DFT results

compound & system & method & remark & enthalpy of mixing from the two-dimensional end members ScSbSeTe$_2$ and ScAsSeTe$_2$ of the same structure type [meV/atom] \\
\hline
Sc$_3$Sb$_2$AsSe$_3$Te$_6$ & two-dimensional structure & PW91 & doubtful: it includes the strain energy of another functional's geometry & -0.470 \\